{"formula": "YZrP2", "sg": "No. 123", "xc": "DFT (r2SCAN)", "cell volume per atom [Å³/atom]": 20}
{"formula": "IrIn3", "sg": "No. 63", "xc": "DFT (r2SCAN)", "cell volume per atom [Å³/atom]": 21}
{"formula": "LaGa6", "sg": "Cmcm", "xc": "DFT (r2SCAN)", "crystal density [g/cm^3]": 6.48, "formation energy with respect to competing phases [meV per atom]": -21, "E_coh [eV/atom]": 3.42, "N(EF) [per eV per atom]": 0.14}
{"formula": "LaTaON2 (lanthanum tantalum oxynitride)", "sg": "No. 33", "xc": "DFT (r2SCAN)", "cell volume per atom [Å³/atom]": 13}
{"formula": "LuSc22MoSe24S24", "sg": "No. 1", "xc": "DFT (r2SCAN)", "cell volume per atom [Å³/atom]": 22}
{"formula": "LiRuZnSb", "sg": "No. 216", "xc": "hybrid DFT (HSE06)", "calculated bandgap [eV]": 0.0}
{"formula": "CsV4O8", "sg": "No. 8", "xc": "DFT (r2SCAN)", "E_f [eV/atom]": -2.5}
{"formula": "Sc2Hf4TaN8", "sg": "No. 139", "case": "He_i", "xc": "DFT (r2SCAN)", "He binding energy (one added atom) [eV]": -0.68, "relaxation volume of one He interstitial [Å^3]": 1.6, "change in total magnetization of the cell upon insertion of one He atom [Bohr magnetons]": 0.00}
{"formula": "Zn2Sc3In5Sn2O18", "sg": "No. 2", "xc": "DFT (r2SCAN)", "Eb (hydrogenic donor) [meV]": 25.5, "hydrogenic donor radius [Å]": 19.5, "ε_static (point-charge screening)": 14.5}
{"formula": "Ta2W6CoAl", "sg": "P4/mmm", "xc": "DFT (r2SCAN)", "remark": "the magnetic order is undecided", "magnetic moment per atom [μB/atom]": 0.2}
{"formula": "ThRu2Ga2", "sg": "Fddd", "case": "(111) surface", "xc": "DFT (r2SCAN)", "γ_surf [J m-2]": 1.3}
{"formula": "ZrNiGa23Al8Sb32", "sg": "No. 8", "xc": "r2SCAN+rVV10", "calculated bandgap [eV]": 0.0}
{"formula": "Ba2O", "sg": "No. 205", "xc": "DFT (r2SCAN)", "cell volume per atom [Å³/atom]": 28}
{"formula": "Ca4CdO5", "sg": "No. 12", "xc": "HSEsol", "magnetic moment per atom [μB/atom]": 0.0}
{"formula": "Na3CrO4", "sg": "No. 111", "case": "(1 0 1) face", "xc": "DFT (r2SCAN)", "γ_surf [J m-2]": 0.5}
{"formula": "Ca2SnS4", "sg": "Pbam", "case": "(111) surface", "xc": "r2SCAN+rVV10", "ionization energy [eV]": 5.6}
{"formula": "LaOI (lanthanum oxyiodide)", "sg": "No. 129", "xc": "PBEsol's harmonic phonons", "band-gap ZPR (fixed lattice) [meV]": -214, "band gap renormalization at 300 K (fixed lattice) [meV]": -349}
{"formula": "NaMn4Ge2", "sg": "P4/nmm", "xc": "DFT (r2SCAN)", "mean surface energy of the equilibrium morphology [J m-2]": 0.54, "largest {hkl} Wulff area fraction [%]": 67, "equilibrium crystal shape (ECS) elongation": 1}
{"formula": "CdZnIn4Se4S4", "sg": "No. 216", "xc": "DFT (r2SCAN)", "calculated bandgap [eV]": 1.2}
{"formula": "NbCoSi", "sg": "Pnma", "xc": "DFT (r2SCAN)", "bulk modulus B [GPa]": 235}
{"formula": "CsDyZnSe3", "sg": "No. 63", "case": "As_Se", "xc": "r2SCAN, against HSE06's band edges", "remark": "4f levels left out", "dopant acceptor ionization energy EA − EV [eV]": 0.93, "ionisation energy of the defect's deepest level with respect to the closer band edge [eV]": 0.93}
{"formula": "Sr3WO6 (tristrontium tungstate)", "sg": "No. 148", "xc": "r2SCANh", "low-frequency dielectric constant": 13}
{"formula": "MgInO2", "sg": "R-3m", "xc": "r2SCAN+U", "magnetic moment per atom [μB/atom]": 0.0}
{"formula": "Ni3ZnGa3Ge", "sg": "No. 166", "xc": "OFR2", "E_f [eV/atom]": -0.3}